Computed values

P-3m1 Cs<sub>2</sub>PtC<sub>2</sub>(10-10) on I-42d CuGaS<sub>2</sub>(110), fit 2
functional: r2SCAN+rVV10 with HSE06 band edges
band offset VBM(Cs<sub>2</sub>PtC<sub>2</sub>) − VBM(CuGaS<sub>2</sub>): 2.27 eV
band offset CBM(Cs<sub>2</sub>PtC<sub>2</sub>) − CBM(CuGaS<sub>2</sub>): 1.60 eV

F-43m HfPdSn(110) on P21/c SrNb2O6(010), fit 2
functional: r2SCAN+rVV10
work of separation W<sub>sep</sub>: 1.64 J m⁻²
shortest interatomic distance across the interface: 1.97 Å
interface dipole: 0.890 eV

P63/mmc LaSeF(0001) on Cmcm CaSO4(100)
functional: r2SCAN+rVV10
work of separation W<sub>sep</sub>: 0.454 J m⁻²
shortest interatomic distance across the interface: 2.12 Å
interface dipole: -0.349 eV

I41/amd Sn(101) on P-3m1 Pd3P2S8(0001)
functional: r2SCAN+rVV10
remark: this method failed a lab check: work of separation
work of separation W<sub>sep</sub>: 0.147 J m⁻²